Within DFT (r2SCAN), AlSnTe2 (P4/mmm) (on the lattice of InSnTe2) is found to have a lowest zone-center optical phonon frequency (negative if imaginary) of -89.56 cm-1. SbBiO4 (Cmcm, orthorhombic) was studied in PET-MAD-S 1.6 (machine-learned potential), where its lowest zone-center optical phonon frequency (negative if imaginary) equals -135.0 cm-1. Within PBE+D3(BJ), ordered GaTe0.5Se0.5 (P-6m2, hexagonal) (under 1 GPa) is found to have a lowest zone-center optical phonon frequency (negative if imaginary) of 22.65 cm-1. Within optB88-vdW, ordered Mo0.5W0.5S2 (P-6m2, hexagonal) ((0001) in-plane biaxial strain of -1%) is found to have a lowest zone-center optical phonon frequency (negative if imaginary) of 28.60 cm-1. K2SnBrClI4 (I4mm, tetragonal) was studied in DFT (PBEsol), where its lowest zone-center optical phonon frequency (negative if imaginary) equals -38.09 cm-1. TiSnTe (P3m1, trigonal) was studied in DFT (PBE), where its lowest zone-center optical phonon frequency (negative if imaginary) equals 69.64 cm-1. Within GFN1-xTB (tight binding), Co4NiSi10 (I4/m, tetragonal) is found to have a lowest zone-center optical phonon frequency (negative if imaginary) of 83.25 cm-1. A sheet of Sb2Se2Te (+1.5% biaxial strain in its plane) was studied in DFT (PBE), where its lowest zone-center optical phonon frequency (negative if imaginary) equals 50.37 cm-1. ordered Cs0.5Rb0.5Cl (P4/mmm, tetragonal) was studied in SevenNet-l3i5+D3(BJ) (machine-learned potential), where its lowest zone-center optical phonon frequency (negative if imaginary) equals 35.50 cm-1. LiScS2 (R-3m, rhombohedral) ((0001) biaxial strain, ε∥ = -3%, ε⊥ = 0) was studied in DFT (PBE), where its lowest zone-center optical phonon frequency (negative if imaginary) equals 204.4 cm-1. Within MACE-MPA-0 (machine-learned potential), PdCd3 (Pm-3m, cubic) is found to have a lowest zone-center optical phonon frequency (negative if imaginary) of 83.12 cm-1. FeRu (P4/mmm, tetragonal) (-1% strain applied along the [100] axis) was studied in SevenNet-l3i5 (machine-learned potential), where its lowest zone-center optical phonon frequency (negative if imaginary) equals 102.3 cm-1. Within PET-OMat-S (machine-learned potential), SrMg2Al2 (Cm, monoclinic) is found to have a lowest zone-center optical phonon frequency (negative if imaginary) of 76.01 cm-1. Within DFT (PBEsol), orthorhombic AgAlO2 ((010) biaxial strain, ε∥ = +2.4%, ε⊥ = 0) is found to have a lowest zone-center optical phonon frequency (negative if imaginary) of 41.21 cm-1. Within DFT-LDA, CuAu-ordered Ga0.5Al0.5As ((001) biaxial strain, ε∥ = +2%, ε⊥ = 0) is found to have a lowest zone-center optical phonon frequency (negative if imaginary) of 86.35 cm-1. Within DFT-LDA, CsRbZrCl6 (F-43m, cubic) is found to have a lowest zone-center optical phonon frequency (negative if imaginary) of 46.92 cm-1. Within DFT (PBEsol), Zr2Ag (I4/mmm, tetragonal) (under 1.5 GPa) is found to have a lowest zone-center optical phonon frequency (negative if imaginary) of 122.3 cm-1. PdP2 (C2/c) (+0.5% biaxial strain in the (001) plane) was studied in PET-OMat-S (machine-learned potential), where its lowest zone-center optical phonon frequency (negative if imaginary) equals 125.4 cm-1. Within MACE-MPA-0 (machine-learned potential), Ga5AlAs5Bi (P3m1) is found to have a lowest zone-center optical phonon frequency (negative if imaginary) of 27.42 cm-1. Within PBE+D3(BJ), AuBr (P4_2/ncm, tetragonal) (+1% strain applied along the [100] axis) is found to have a lowest zone-center optical phonon frequency (negative if imaginary) of 21.34 cm-1, an ε∞ (isotropic average) of 6.282 and a mean long-wavelength refractive index of 2.506. Within DFT (r2SCAN), CaBe2As2 (P-3m1, trigonal) (+2% strain applied along the [0001] axis) is found to have a lowest zone-center optical phonon frequency (negative if imaginary) of 90.93 cm-1. Li4PdCdIn2 (R3m, rhombohedral) was studied in PET-OMAD-S (machine-learned potential), where its lowest zone-center optical phonon frequency (negative if imaginary) equals 52.64 cm-1. Within PET-MAD-S 1.6 (machine-learned potential), galena (PbS) (Fm-3m) (+1.2% shear strain between [001] and [110]) is found to have a lowest zone-center optical phonon frequency (negative if imaginary) of 70.55 cm-1. Cd2HgS2Se (P3m1, trigonal) was studied in Stillinger-Weber (force field), where its lowest zone-center optical phonon frequency (negative if imaginary) equals 54.38 cm-1. Within DFT (r2SCAN), anti-NiAs-type NbN is found to have a lowest zone-center optical phonon frequency (negative if imaginary) of 174.6 cm-1. ordered AlSe0.5S0.5 (P-6m2, hexagonal) ((0001) biaxial strain, ε∥ = +1.6%, ε⊥ = 0) was studied in PET-OMat-S+D3(BJ) (machine-learned potential), where its lowest zone-center optical phonon frequency (negative if imaginary) equals 21.26 cm-1. Pb2SeTe (R-3m) was studied in DFT (PBEsol), where its lowest zone-center optical phonon frequency (negative if imaginary) equals 47.85 cm-1. Within SevenNet-l3i5 (machine-learned potential), Zr3Fe6Sn2C (P-3m1, trigonal) is found to have a lowest zone-center optical phonon frequency (negative if imaginary) of -143.2 cm-1. Within SevenNet-0 (machine-learned potential), EuFe2PAs (I4mm, tetragonal) is found to have a lowest zone-center optical phonon frequency (negative if imaginary) of 76.25 cm-1. Ir2GeSi (P4/mmm) was studied in PET-OMat-S (machine-learned potential), where its lowest zone-center optical phonon frequency (negative if imaginary) equals -41.92 cm-1. cubic Mg2Ge (at the lattice parameters of Mg2Si) was studied in PBE+D3(BJ), where its lowest zone-center optical phonon frequency (negative if imaginary) equals 237.2 cm-1. NbP (I4_1md, tetragonal) ((001) in-plane biaxial strain of -1%) was studied in DFT (PBE), where its lowest zone-center optical phonon frequency (negative if imaginary) equals 180.1 cm-1.